Simulation summary

Formula  Symmetry  Functional  U-site μ_spin magnitude (incl. SOC) [μ_B]
monoclinic rubidium strontium uranium telluride Rb₃Sr₂UTe₆  C2/m  r2SCAN+rVV10  1.52